thallium silver copper fluoride TlAgCu₂F₆ (space group P4/nbm, #125)
functional: r²SCAN
density ρ: 6.91 g/cm3
ΔE vs. competing phases: 17 meV/atom
atomisation energy per atom: 3.53 eV/atom

titanium cobalt silicide TiCo₂Si₃ (space group P6/mmm, #191)
functional: r²SCAN
magnetization M: 0.00 μB/atom

lithium molybdenum oxide LiMoO₂ (space group Fd-3m, #227)
functional: r2SCAN+U+rVV10
density ρ: 5.56 g/cm3
ΔE vs. competing phases: 7 meV/atom

iron vanadium oxide Fe₃V₅O₁₂ (space group P1, #1)
functional: r2SCAN+U
theoretical Eg (direct): 0.74 eV

lithium titanium oxide Li₄Ti₃O₈ (space group C2/m, #12)
functional: r2SCANh
theoretical Eg (direct): 3.62 eV
density ρ: 3.51 g/cm3
ΔE vs. competing phases: 68 meV/atom

SiO2 (space group P-4m2)
functional: GGA-PBE
magnetization M: 0.00 μB/atom

sodium titanium oxide Na₄Ti₅O₁₂ (space group P-3, #147)
functional: r²SCAN
E_f: -2.98 eV/atom

ReSbO₆ (space group Ima2, #46)
functional: r²SCAN
density ρ: 4.96 g/cm3
ΔE vs. competing phases: 22 meV/atom
atomisation energy per atom: 4.91 eV/atom

AlSi₂P₅ (space group Pmmn, #59)
functional: r²SCAN
magnetization M: 0.00 μB/atom

potassium ruthenium fluoride KRuF₆ (space group R-3, #148)
functional: r²SCAN
density ρ: 3.64 g/cm3
ΔE vs. competing phases: -165 meV/atom
atomisation energy per atom: 3.94 eV/atom

scandium cobalt boride ScCo₂B₂ (space group I4/mmm, #139)
functional: r²SCAN
shear modulus of elasticity: 139 GPa
modulus of elasticity: 334 GPa

LiHoC₂N₄ (space group C2/m, #12)
functional: a learned potential, harmonic, on a structure that the potential relaxed and DFT didn't
lowest Γ-point optical phonon frequency from a machine-learned potential (negative if imaginary): 28 cm-1
MLIP highest zone-center phonon frequency without the non-analytical correction: 2237 cm-1
phonon ω_min over cell-doubling q (ML potential, < 0 if imaginary): 10 cm-1
MLIP minimum phonon frequency ω_min (negative if imaginary, otherwise 0): 0 cm-1
highest phonon frequency from a machine-learned interatomic potential: 2252 cm-1
average vibrational frequency calculated with a machine-learned force field: 562 cm-1